Computed values

| Compound | Symmetry | System | Theory | Remark | Result |
|---|---|---|---|---|---|
| bond scission in adsorbed SiFI yielding SiI* + F* on the Si/Ti-terminated (131) plane of the C54 polymorph of TiSi2 (Miller indices for a < b < c) | - | - | harmonic transition-state theory on r2SCAN+rVV10//rev-vdW-DF2 | the same calculation in rev-vdW-DF2 missed its lab check on barriers; the surface itself rearranges | log10 of the reverse rate constant in s⁻¹ at 300 °C, per site at unit coverages 11.6 |
| monoclinic ZrO2 | P21/c | Cl-for-O substitution adjacent to F at an interstitial site (Cl_O–F_i), +2 charge state, on the oxygen site with 3 zirconium neighbors between 2.05 and 2.16 Å | r2SCAN | - | net atomic charge from Bader analysis for one O atom 3.6 Å from the center of the defect -1.35 e; net atomic charge from Bader analysis for one O atom 3.8 Å from the center of the defect -1.29 e; net atomic charge from Bader analysis for one O atom 4.0 Å from the center of the defect -1.33 e |
| gas-phase dissociative ionization e⁻ + PO(OMe) → P(OMe) + O⁺ + 2 e⁻ | - | - | ωB97M-V//ωB97X-D3(BJ) | not checked against measurements; unsure, as CCSD(T) disagrees | thermochemical threshold at 0 K 21.03 eV |
| Hf0.5Zr0.5O2:Dy (18.8 cat%) in the monoclinic P21/c phase with compensating V_O on 4.69% of sites | - | fully relaxed, single Hf13Zr13Dy6O61 SQS | r2SCAN+rVV10 | - | Bader charge of Dy (average) 2.19 e; Bader charge of Hf (average) 2.72 e; Bader charge of Zr (average) 2.66 e; Bader charge of O (average) -1.36 e |
| W (110), bare | - | reaction MoCl5 → MoCl4* + Cl* at a full inhibitor layer of trichloro(propyl)silane (bound by Si(nPr)Cl3 → SiC3H7* + 3 Cl*; 1.3 per nm²), 1.48 nm² supercell, gas pressure 10 Pa | transition-state theory on rev-vdW-DF2//r2SCAN+rVV10 | not checked against measurements; from a constrained structure, not a true saddle; the inhibitors move aside, over an unknown barrier; with estimated vibrations | log10 of the fraction of impinging molecules that react at 400 °C 0.0 |
| amorphous ternary oxide containing indium and gallium in a mole ratio of 3 to 1 | - | In atom (bonded to 5 O; 3.19 Å from the defect) at an O vacancy (charge +2; the missing O was bonded to 4 In; nearest metals In at 2.3 Å, In at 2.3 Å, In at 2.5 Å, In at 3.0 Å and In at 3.2 Å) | HSE06 on r2SCAN geometries | such values missed their lab check, which had only other elements; a learned potential made the glass; includes a lasting rearrangement of the glass; the sign means little, as η is near 1 | ¹¹⁵In C_Q 210 MHz |
| gas-phase reaction Al(NEtMe)3 → Al(NHMe)(NEtMe)2 + C2H4 | - | - | PBE0-D3(BJ) | not checked against measurements | enthalpy of activation, ΔH‡, at T = 298 K for one step 276.3 kJ mol⁻¹; entropy of activation at 298 K and 1 bar (one step) 3 J/(mol K) |
| CO adsorbed on O-precovered Mo(110) with 8.0 O atoms per nm² | - | 1.12 nm² surface supercell | RPBE//rev-vdW-DF2 | the same calculation in rev-vdW-DF2 missed its lab check on clean surfaces | surface binding energy of the adsorbate, Eb (negative if bound) -0.99 eV; change in adsorbate binding energy from the clean surface (positive = weakened, negative = strengthened) 0.46 eV |
| the reaction H2* → 2 H* on Ir(111) precovered with 6.8 I per nm² | - | 1.03 nm² cell | rev-vdW-DF2 | this method missed its lab check on clean surfaces' barriers; getting through the layer probably has a higher barrier; no saddle was found on the path | energy of the highest point on the proposed reaction path with respect to the isolated adsorbed products 0.20 eV; apparent barrier along the proposed path, referenced to the gas-phase reactant 0.17 eV |
| polar orthorhombic (Pca21) Hf0.5Zr0.5O2 with Be on 3.12% of the cation sites and compensating vacancies on 1.56% of the O sites | - | stress-free, one quasi-random Zr16Hf15BeO63 cell, uniform polarization reversal with oxygen crossing the cation planes, through Pbcm | r2SCAN+rVV10 | - | transition-state cell volume normalized per cation site 32.78 Å3; theoretical band gap Eg (at the transition state) 3.98 eV |
| TiP | P63/mmc | - | rev-vdW-DF2 | not checked against measurements | E_f (from solid Ti and black phosphorus) -1.25 eV atom⁻¹ |
| Cl_O defect in a-Ga-Zn-O (Ga/Zn = 2/1) | - | O site, originally CN = 4 with r(Ga–O) = 1.85, 2.03 Å and r(Zn–O) = 2.12, 2.15 Å | HSE06 (relaxed in HSE06) | a learned potential made the glass; not checked against measurements; one site in one model | transition level ε(+1/-1) measured down from the CBM -0.36 eV |